We ran TM on tetragonal RuFe$_{2}$ZnC (P4/mmm, #123) (at 15 GPa) and found that its magnetization M is 0.77 Bohr magnetons per atom.
When monoclinic Hf$_{2}$FeCo$_{6}$ (C2/m, #12) (+3% biaxial strain in the (010) plane) is calculated with mBEEF, the magnetization M is 1.15 Bohr magnetons per atom.